LiFeO6Cl in P312 was studied in r2SCAN+rVV10 (remark: doubtful), where its CBM effective mass equals 3.92 m₀.

In2OTe2 in I41md, tetragonal was studied in HSE06, where its CBM effective mass equals 0.20 m₀.

Within r²SCAN, YInSe2 in R3m is found to have a CBM effective mass of 0.49 m₀.

AgK2PO4 in I-42m, tetragonal was studied in r²SCAN, where its CBM effective mass equals 0.49 m₀.

Within PBEsol+D3(BJ), YTeF in P63mc, hexagonal is found to have a CBM effective mass of 0.93 m₀.

TlLiNa2I4 in Cmmm, orthorhombic was studied in MGGAC, where its CBM effective mass equals 0.45 m₀.

Within r2SCAN+rVV10, CdPb2O2ICl in Cm, monoclinic is found to have a CBM effective mass of 0.51 m₀.

ScRb2Cl5 in P4/mmm, tetragonal was studied in SCAN+rVV10 (remark: doubtful), where its CBM effective mass equals 2.53 m₀.

PbNa2K2O4 in C2/m, monoclinic was studied in rSCAN, where its CBM effective mass equals 0.38 m₀.

BaSc2Te4 in Cccm was studied in r²SCAN (remark: doubtful), where its CBM effective mass equals 1.23 m₀.

Within PBEsol, Ir4As4TeSe3 in R3, rhombohedral is found to have a CBM effective mass of 0.65 m₀.

Within r2SCAN+rVV10, MoWTe4 in P-6m2 (1 + 1 superlattice) is found to have a CBM effective mass of 0.48 m₀.

AgCsTe in P63/mmc, hexagonal was studied in PBEsol, where its CBM effective mass equals 0.07 m₀.

Within PBEsol, Ca2SbF in Pmmn, orthorhombic (remark: doubtful) is found to have a CBM effective mass of 0.21 m₀.

Within LDA, AlZnCl4 in P-1, triclinic is found to have a CBM effective mass of 0.65 m₀.

Within optB86b-vdW, NbTa2LiO8 in Cm, monoclinic (remark: doubtful) is found to have a CBM effective mass of 2.65 m₀.